HSE06 gives a (10-10) slab of Ca2Cu3Ga [P6_3/mmc, no. 194] (t_film = 13.8 Å) (remark: doubtful: it includes the strain energy of another functional's geometry) a surface energy of 0.69 J/m².
PET-OMAD-S (machine-learned potential) gives a (001) slab of LaGa3 [C2/m, no. 12] (t_film = 13.9 Å) a surface energy of 0.69 J/m².
r2SCAN predicts that a (001) slab of V2CuGa [P2_1/m, no. 11] (t_film = 8.3 Å) has a surface energy of 1.27 J/m².
PBEsol predicts that a (0001) slab of Mg2In7 [P-31m, no. 162] (t_film = 14.4 Å) has a surface energy of 0.50 J/m².